{"formula": "CaYAuAg", "sg": "F-43m, No. 216", "xc": "r²SCAN", "lattice parameter a [angstrom]": 7.204, "mass density [g/cm3]": 7.707, "mean distance to the closest neighbouring atom [angstrom]": 3.119}
{"formula": "ordered Ba0.5Ca0.5As6", "sg": "Pm, No. 6", "xc": "TPSS", "DOS within ~0.4 eV of E_F [states/eV per atom]": 0.323}
{"formula": "CuIn2SnBi", "sg": "P3m1, No. 156", "case": "same cell size and shape as AuIn2SnBi", "xc": "r²SCAN", "mean distance to the closest neighbouring atom [angstrom]": 2.807, "mean distance between the copper site and the 7 closest atoms [angstrom]": 2.809}
{"formula": "ScBS3", "sg": "C2/m, No. 12", "xc": "HSE", "calculated band gap E_g [eV]": 2.00}